DFT results

At the r²SCAN level, a (110) slab of MoSi2-type Hf2Cu (remark: on (110), with the saddle 1.01 eV below the gas) shows an Ea(H2O(g) dissociative adsorption, r2SCAN) of 0.00 eV.